Within transition-state theory on optB88-vdW//r²SCAN+rVV10, the reaction O-H* + HfCp(OMe)3 → O-Hf(C5H5)(OMe)2* + MeOH (HfCp(OMe)3 = (cyclopentadienyl)trimethoxohafnium) at a full inhibitor layer of (dimethylamino)trimethylsilane (bound by SiMe3(NMe2) + H* → SiC3H9* + C2H7N; 2.8 per nm²) on OH-terminated amorphous SiO₂ (4.1 OH nm⁻²) (1.45 nm² surface unit cell, gas-phase pressure of 10 Pa) (remark: not checked against measurements; one patch of a glass that a learned potential made; the slab has a lower form; with estimated vibrations) is found to have an Arrhenius activation energy E_a with the adsorbed state as initial state, T = 250 °C of 1.38 eV, a log10 of the forward rate constant from the adsorbed state (s⁻¹) at 250 °C of -6.1, a log10 of the reverse rate constant in s⁻¹ at 250 °C of 10.1 and a base-10 logarithm of the reactive sticking coefficient, 250 °C of -16.2.
The reaction Hf(NMe2)4 → C8H23HfN4* + H* (by C-H scission; Hf(NMe2)4 = tetrakis(dimethylamido)hafnium) at a full inhibitor layer of isopropanol (bound by iPrOH → C3H7O* + ½ H2; 3.8 per nm²) on clean Ru(0001) surface (1.57 nm² surface unit cell, gas-phase pressure of 10 Pa) was studied in transition-state theory on rev-vdW-DF2//r²SCAN+rVV10 (remark: not checked against measurements; an unconfirmed saddle; the inhibitors move aside, over an unknown barrier; with estimated vibrations), where its Arrhenius activation energy E_a with the adsorbed state as initial state, T = 250 °C equals 1.09 eV, its log10 of the forward rate constant from the adsorbed state (s⁻¹) at 250 °C equals -1.9, its log10 of the reverse rate constant in s⁻¹ at 250 °C equals 6.7 and its base-10 logarithm of the reactive sticking coefficient, 250 °C equals -17.2.